Task: estimate the scalar-relativistic LDA result for a single gas-phase pair of neutral Cl and Rb atoms (energies in the center-of-mass system, collision at zero impact parameter, lowest state found) (remark: not checked against measurements).
Answer: turning-point distance for a collision energy of 1000 eV 0.532 Å and turning-point distance for a collision energy of 3000 eV 0.3576 Å

Task: estimate the r2SCAN+rVV10 result for layered hexagonal AlN doped with 16.7 cat% Lu, held flat (lattice-matched in plane to wurtzite (0001), biaxially strained by -2%, one SQS supercell (Al40Lu8N48)) (remark: not checked against measurements).
Answer: a-axis length 3.143 Å and cell length c 4.715 Å

Task: estimate the HSE06 result for O-site vacancy in 1:1 In:Zn amorphous oxide (cation atomic ratio) (162-atom cell, configuration 2, Fermi energy at the conduction band edge, ½O2 reference) (remark: a learned potential made the glass; not checked against measurements).
Answer: E_form,min + E_mig (long-range), charge +2 2.85 eV

Task: estimate the ωB97M-V//ωB97X-D3(BJ) result for the gas-phase dissociation GaMe2(OPh) → GaMe(OPh) + CH3 (remark: not checked against measurements).
Answer: energy required to break the bond at T = 0 K 3.24 eV

Task: estimate the transition-state theory on r2SCAN on r2SCAN+rVV10 geometries result for one He atom in amorphous Si4O5N2 (remark: not checked against measurements; a learned potential made the glass; uncertain by an order of magnitude or more; a real film may be far more permeable).
Answer: 5-cell median of log₁₀ permeability at 25 °C in the dilute limit, with permeability in mol·m/(m²·s·Pa) -20.5, 5-cell median of log₁₀ permeability at 200 °C in the dilute limit, with permeability in mol·m/(m²·s·Pa) -17.7, 5-cell median of log₁₀ permeability at 400 °C in the dilute limit, with permeability in mol·m/(m²·s·Pa) -16.2 and 5-cell median of log₁₀ permeability at 900 °C in the dilute limit, with permeability in mol·m/(m²·s·Pa) -14.7

Task: estimate the HSE06 on r2SCAN geometries result for an O atom (bonded to 1 Ga and 3 Zn; 2.78 Å from the defect) at an O vacancy (charge 0; the missing O was bonded to 1 Ga and 2 Zn; nearest metals Ga at 1.6 Å, Zn at 1.7 Å, Zn at 2.1 Å, Zn at 2.9 Å and Ga at 3.0 Å) in amorphous InGaZnO4 of low density (5.24 g/cm³) (remark: such values missed their lab check; a learned potential made the glass; includes a lasting rearrangement of the glass).
Answer: nuclear quadrupole coupling constant C_Q of ¹⁷O 3.50 MHz

Q: What does HSE06 give for Cl_i in a-In-Ga-O (In:Ga = 1:1) (at a site where it rests at charge -1 as a chloride ion, with Cl bonded to Ga at 2.40 Å, Ga at 2.57 Å, In at 2.60 Å, Fermi level at the conduction band minimum, against ½Cl2) (remark: a learned potential made the glass; not checked against measurements; one site in one model)?
A: The formation energy of the defect in the -1 charge state is -0.53 eV.

Q: What does DLPNO-CCSD(T)/CBS//B3LYP-D4 plus ωB97M-V/SMD solvation give for the aqueous cleavage of the Si-O bond of Si(OH)F2-OH by F⁻ (3 further explicit waters, etchant at 1 mol/L, associative path) (remark: this method missed its lab check)?
A: The Gibbs energy of the third reaction intermediate (adduct) minus the summed Gibbs energies of the individual reactants at 25 °C is 28.1 kJ mol⁻¹ and the ΔG‡ of TS4 (Si–O bond scission) measured from the separated reactants at 25 °C is 29.0 kJ mol⁻¹.

Q: What does rev-vdW-DF2 give for RhCp(CO)2 adsorbed on Rh(111) precovered with 5.1 O per nm² (supercell area of 1.57 nm²)?
A: The net atoms-in-molecules (AIM) charge of the adsorbate is 0.16 e, the adsorbate-induced work function change is -0.87 eV and the upper end of the adsorbate's harmonic vibrational spectrum is 3162 1/cm.

Task: estimate the HISS result for an O vacancy in amorphous In-Ga-Zn oxide (In:Ga:Zn = 1:4:1) (174-atom sample no. 6) (remark: a learned potential made the glass; not checked against measurements).
Answer: defect level +2/0 below EC (positive = below the CBM), with each charge state at its minimum-energy site 0.55 eV

Q: What does r2SCAN give for N on O's site in beta-Ga2O3 (C2/m) (on the O site with 3 Ga neighbours at a mean 1.91 Å, net spin 1 μB at charge +2 and 0 μB at charge +1, in a metastable form at charge +1) (remark: such values missed their lab check)?
A: The effective phonon energy at charge +2, +2/+1 configuration coordinate is 28 meV, the lattice relaxation energy in charge state +1, starting from the relaxed structure of charge state +2 is 1.53 eV, the Huang–Rhys factor for lattice relaxation after the charge-state change +2 → +1, evaluated in charge state +1 is 49 and the effective phonon energy at charge +1, +2/+1 configuration coordinate is 27 meV.

Q: What does r2SCAN+rVV10 give for TiCl4 on the bare TiC(100) surface (adsorbed without dissociation, 0.82/nm²)?
A: The E_def(surface) is 0.57 eV, the adsorbate deformation energy is 2.80 eV, the interaction term of the adsorption energy, with adsorbate and surface in their deformed geometries is -6.47 eV, the nonlocal dispersion contribution to the adsorption energy is -0.65 eV, the zero-point energy change upon adsorption (ΔZPE) is 0.04 eV and the highest normal-mode wavenumber of the adsorbate in the harmonic approximation is 687 1/cm.

Q: What does HSE06-D3//r2SCAN+rVV10 give for trisilylamine adsorbed on bare monoclinic ZrO2(-111) (coverage 0.75 per nm², reacted: split into SiH3 (on O) and Si2NH6 (on Zr), 1 Si-N bond opened) (remark: not checked against measurements; other products may be lower)?
A: The adsorption energy of the reacted state relative to the gas-phase molecule (negative if exothermic) is -2.81 eV.

Task: estimate the RPBE + transition-state theory with r2SCAN vibrations result for the Al vacancy on Al-terminated D019 Al3Y(10-11) (without reconstruction, thermodynamically most stable termination) (remark: the same calculation in r2SCAN missed its lab check on pure metals' adatoms; uses lower magnetic states in which it wasn't relaxed; this ideal face wouldn't be stable in equilibrium).
Answer: log10 of the defect diffusion coefficient in cm²/s at 300 °C perpendicular to [010] -15.3, log10 [δ_sD_s (cm³/s)] across [010], 100 °C, stoichiometric compound -33.0, log10 [δ_sD_s (cm³/s)] across [010], 300 °C, stoichiometric compound -24.5 and log10 [δ_sD_s (cm³/s)] across [010], 400 °C, stoichiometric compound -22.1

Task: estimate the r2SCAN+rVV10 result for the reaction [C3H7O]* + MoCl5 → Cl* + [C3H7O]MoCl4 at a full inhibitor layer of isopropanol (bound by iPrOH + OH* → C3H7O* + H2O; 3.6 per nm²), less one molecule per cell, on amorphous Al2O3 with 7.2 OH/nm² (surface cell area 1.11 nm²) (remark: an unconfirmed saddle; one patch of a glass that a learned potential made; the slab has a lower form).
Answer: q_Bader of the reacting Al atom at the transition state 2.58 e, q_Bader of the reacting O atom at the transition state -1.10 e, q_Bader of the reacting Mo atom at the transition state 2.22 e and q_Bader of the reacting Cl atom at the transition state -0.68 e

Q: What does CCSD(T)//ωB97X-D3(BJ) give for the gas-phase dissociation GaH(NH2) → Ga(NH2) + H (remark: not checked against measurements)?
A: The energy required to break the bond at T = 0 K is 1.28 eV.

Task: estimate the LDA result for (Sc, Ta)-codoped t-ZrO2 (P42/nmc) with dopants on 3.12% and 3.12% of cation sites, respectively (zero stress, one Zr30ScTaO64 special quasirandom structure (SQS)) (remark: not checked against measurements).
Answer: shortest pseudocubic lattice parameter 5.026 Å, second-longest pseudocubic lattice parameter 5.027 Å and longest pseudocubic lattice parameter 5.108 Å

Task: estimate the HSE06 result for an O_i center in ordered In0.125Al0.875N (Cm) (chemically ordered alloy) (remark: a lower state may be missing; this method missed its lab check on levels).
Answer: zero-phonon transition energy for electron capture by the q = +1 defect 3.26 eV, Franck-Condon shift dFC for capture of an electron by a center of charge +1 0.92 eV, avg. phonon energy (e⁻ capture at q = +1) 95 meV, classical activation energy for non-radiative electron capture by a centre of charge +1 1.51 eV, PL band maximum ħω_max for radiative capture of a CBM electron in charge state +1 2.35 eV and emission FWHM at 300 K for electron capture in charge state +1 0.71 eV

Q: What does HSE06 give for a H_Ge center in zinc-blende Ge0.5Si0.5 (F-43m) (remark: a charge may not be stable)?
A: The (+1/0) charge transition level above the VBM is 0.09 eV, the (+1/0) charge transition level below the CBM is 1.01 eV, the (−1/−2) charge transition level above the VBM is 0.84 eV and the (−1/−2) charge transition level below the CBM is 0.26 eV.

Task: estimate the transition-state theory on HSE06-D3(BJ)//r2SCAN+rVV10 result for tris(acetylacetonato)iridium adsorbed on a full inhibitor layer of (dimethylamino)trimethylsilane (bound by SiMe3(NMe2) + H* → SiC3H9* + C2H7N; 2.8 per nm²), less one molecule per cell, on amorphous SiO2 with 4.1 OH per nm² (1.45 nm² cell) (remark: not checked against measurements; one patch of a glass that a learned potential made; the slab has a lower form; with estimated vibrations).
Answer: Arrhenius Ea for molecular desorption at 250 °C 0.78 eV, common logarithm of k_des in s⁻¹ for the molecularly adsorbed species leaving intact at 150 °C 9.5, common logarithm of k_des in s⁻¹ for the molecularly adsorbed species leaving intact at 250 °C 11.4 and common logarithm of k_des in s⁻¹ for the molecularly adsorbed species leaving intact at 350 °C 12.5

Q: What does harmonic transition-state theory on rev-vdW-DF2 give for CH2C(a) → CH2(a) + C(a) on the ruthenium (10-11) surface (remark: this method missed its lab check on barriers)?
A: The log10 of the forward rate coefficient in s⁻¹ at 200 °C is 2.4, the log10 of the forward rate coefficient in s⁻¹ at 300 °C is 4.3, the log10 of the forward rate coefficient in s⁻¹ at 400 °C is 5.7 and the log10(k_rev/s⁻¹) at 300 °C, per site at unit coverages is -0.3.

Task: estimate the HSE06 result for a Ge vacancy near the interface of SiO2 on Si0.75Ge0.25(001) strained to Si (2.1 Å into the Si0.75Ge0.25 from interface 1, at a site bonded to 1 Ge + 3 Si) (remark: one site in one model; the defect moves or rebonds away from this site; includes a wider rearrangement of the stack; not converged with the cell's size; this method missed its lab check).
Answer: disproportionation energy U_eff for 2 D^q → D^(q+1) + D^(q−1), q = +1 0.08 eV

Q: What does ωB97X-D3(BJ) give for an intermediate of the gas-phase ligand exchange Rh(C2H4)2(acac) + AlH3 → RhH(C2H4)2 + AlH2(acac) (singlet, with both the old and the new bonds; acac: acetylacetonate)?
A: The entropy difference ΔS vs. free reactants (298 K, 1 bar) is -134.9 J/(mol K), the Rh–Al bond length (additional bond between the reactants) is 2.41 Å, the Mayer bond index of the additional Rh–Al bond joining the two reactants is 0.50, the Rh–H bond length (additional bond between the reactants) is 1.78 Å, the Mayer bond index of the additional Rh–H bond joining the two reactants is 0.33 and the sum of Hirshfeld atomic charges Σq over the fragment from reactant 1 is -0.04 e.

Task: estimate the PBEsol + Boltzmann transport with a constant mean free path result for Ba3Sn5 (Cmcm) (r2SCAN-relaxed structure, b < a < c) (remark: the same calculation in r2SCAN missed its lab check).
Answer: normal Hall coefficient at 295 K (low field along a, negative for n-type conduction) 4.18 ×10⁻¹⁰ m³/C, ordinary Hall effect (OHE) coefficient in a weak b-axis magnetic field at 295 K (negative for electrons) 8.93 ×10⁻¹⁰ m³/C, low-field ordinary RH (295 K, H ∥ c) -3.12 ×10⁻¹⁰ m³/C and low-field ordinary Hall constant at 295 K, averaged over field directions (positive if hole-like) 3.33 ×10⁻¹⁰ m³/C